zinc sulphate (I-4, #82) by r²SCAN → calculated band gap 5.33 eV
LiNbO3-type LiUO3 by HSE06 → calculated band gap 3.72 eV